DFT results

compound, symmetry, system, expt., functional, remark, result
TiNbO₄, I4̄m2, -, -, GGA-PBEsol, -, density of states N(E) averaged over approximately EF ± 0.2 eV 0.614 states/eV per atom; spin polarization near the Fermi level 64.13 %; maximum spin magnetic moment on a single atom 0.367 μ_B
W₃Mn₃B₄, Amm2, under uniaxial strain of +2% in the [001] direction, -, MACE-MPA-0 (machine-learned potential), -, V/N 10.1 Å^3/atom
GdP, Fm3̄m, -, "density = 6.668 g/cm³ (X-ray), a = 5.729 Å", GGA-PBEsol, -, density 6.915 g/cm3; average nearest-neighbor distance ⟨dNN⟩ 2.827 Å; unit-cell parameter a 5.655 Å; average distance from the P site to its 6 nearest neighbors 2.827 Å
Rb₂K₂PCl, R3̄m, -, -, GGA-PBEsol, doubtful, density of states N(E) averaged over approximately EF ± 0.2 eV 0.202 states/eV per atom